Computed values

Within v2-sregTM, TiIr (Pm-3m) (at 4 GPa) is found to have an optical reflectance for 589 nm light of 44.18 %, a refractive index at 589 nm of 3.788, an extinction coefficient k at 589 nm of 2.054, a refractive index at 193 nm of 1.110 and an extinction coefficient k at 193 nm of 2.590.